Within vdW-DF-cx, a 2D form of GeBi₂Te₄ (biaxial in-plane strain ε = -1%) is found to have an energy difference ΔE with respect to the unstrained lattice of 1.252 meV per atom and a mean normal membrane stress (tension positive) of -0.984 N/m.

Si₅GeN₈ in Cc ((001)-plane biaxial strain: +2%) was studied in DFT (PBEsol), where its energy difference ΔE with respect to the unstrained lattice equals 11.83 meV per atom and its average in-plane stress (σ_xx + σ_yy)/2 (tensile > 0) equals 8.790 GPa.

Within PET-MAD-S 1.6 (machine-learned potential), alumotantite (TaAlO₄) ((001)-plane biaxial strain: -1%) is found to have an energy difference ΔE with respect to the unstrained lattice of 2.790 meV per atom and an average in-plane stress (σ_xx + σ_yy)/2 (tensile > 0) of -4.504 GPa.

Within SevenNet-l3i5+D3(BJ) (machine-learned potential), GaSr₆N₅ in P6₃/mcm ((0001)-plane biaxial strain: +1%) is found to have an energy difference ΔE with respect to the unstrained lattice of 1.768 meV per atom and an average in-plane stress (σ_xx + σ_yy)/2 (tensile > 0) of 1.360 GPa.

Within EAM (force field), Al2Au in I4/mcm (+2.25% biaxial strain in the (110) plane) is found to have an energy difference ΔE with respect to the unstrained lattice of 2.579 meV per atom and an average in-plane stress (σ_xx + σ_yy)/2 (tensile > 0) of 1.031 GPa.

scheelite-type TcAgO₄ in I4₁/a (+3% [001] uniaxial strain) was studied in r2SCAN+SOC, where its energy difference ΔE with respect to the unstrained lattice equals 1.017 meV per atom and its uniaxial stress σ (positive in tension) equals 0.779 GPa.

B₂NP in R3m ((0001)-plane biaxial strain: +2%) was studied in r2SCAN meta-GGA, where its energy difference ΔE with respect to the unstrained lattice equals 11.08 meV per atom and its average in-plane stress (σ_xx + σ_yy)/2 (tensile > 0) equals 9.966 GPa.

Ti₃SrBa₂O₉ in Cmm2 ((010)-plane biaxial strain: -3.6%) was studied in PET-OMat-S (machine-learned potential) (remark: doubtful: the cell's symmetry or starting geometry may have kept it from a lower structure), where its energy difference ΔE with respect to the unstrained lattice equals 29.39 meV per atom and its average in-plane stress (σ_xx + σ_yy)/2 (tensile > 0) equals -8.778 GPa.